formula & symmetry & system & functional & theoretical band gap [eV] \\
\hline
Pb2HfTiO6 & Fm-3m & +2.25% biaxial strain in the (001) plane, other dimensions held & GW (G0W0@PBE) & 2.5 \\